Calculated properties

AgMg3RhY3Zn (#174) was studied in PET-MAD-S 1.6 (machine-learned potential), where its elastic constant C44 equals 40.16 GPa, its Poisson's ratio (Hill average) equals 0.313, its longitudinal speed of sound in a polycrystal equals 4.286 km/s, its transverse speed of sound in a polycrystal equals 2.236 km/s and its elastic Debye temperature equals 263.8 K. Within PET-OMat-S (machine-learned potential), CrCu3Ti4 (#123) is found to have an elastic constant C44 of 41.65 GPa, a Poisson's ratio (Hill average) of 0.381, a longitudinal speed of sound in a polycrystal of 5.205 km/s, a transverse speed of sound in a polycrystal of 2.282 km/s and an elastic Debye temperature of 315.3 K. Cd2Zn4Se3Te3 (P3m1) was studied in Stillinger-Weber (force field), where its elastic constant C44 equals 22.68 GPa, its Poisson's ratio (Hill average) equals 0.311, its longitudinal speed of sound in a polycrystal equals 4.046 km/s, its transverse speed of sound in a polycrystal equals 2.117 km/s and its elastic Debye temperature equals 234.9 K. Au3Cu2 (#166) was studied in EAM (force field), where its elastic constant C44 equals 29.84 GPa, its Poisson's ratio (Hill average) equals 0.407, its longitudinal speed of sound in a polycrystal equals 3.543 km/s, its transverse speed of sound in a polycrystal equals 1.401 km/s and its elastic Debye temperature equals 190.6 K.